Calculated properties

MACE-MPA-0 (machine-learned potential) predicts that IrPdSi2 (Pmc21) has a wavenumber of the lowest-lying optical phonon at the Brillouin zone centre (negative if imaginary) of 67.16 cm⁻¹.
SevenNet-l3i5+D3(BJ) (machine-learned potential) predicts that ordered In₀.₅Ga₀.₅Se (R3m, No. 160) has a wavenumber of the lowest-lying optical phonon at the Brillouin zone centre (negative if imaginary) of 33.68 cm⁻¹.
PET-OMat-S (machine-learned potential) gives IrMnO4 (Cmmm) (remark: not the ground state) a wavenumber of the lowest-lying optical phonon at the Brillouin zone centre (negative if imaginary) of 125.2 cm⁻¹.
PBE predicts that Al₃SbAs₂ (P3m1, No. 156) has a wavenumber of the lowest-lying optical phonon at the Brillouin zone centre (negative if imaginary) of 53.30 cm⁻¹.